Simulation summary

A neutral Se vacancy in BaMo3Se3 (space group P63/m) (Se-rich) was studied in r2SCAN meta-GGA, where its energy of formation equals 3.55 eV.
Within r2SCAN+rVV10 with HSE06 band edges, an arsenic interstitial in orthorhombic As<sub>2</sub>SO<sub>6</sub> (space group P2<sub>1</sub>2<sub>1</sub>2) (in the growth regime where the defect forms most readily) (remark: further charges may be stable) is found to have a formation energy (charge +3, Fermi level at VBM) of -2.35 eV, a formation energy (charge +2, Fermi level at VBM) of -1.06 eV, a formation energy (charge +1, Fermi level at VBM) of 0.35 eV, a formation energy (charge 0, Fermi level at VBM) of 3.18 eV, a formation energy (charge -1, Fermi level at VBM) of 6.35 eV and a formation energy (charge -2, Fermi level at VBM) of 9.78 eV.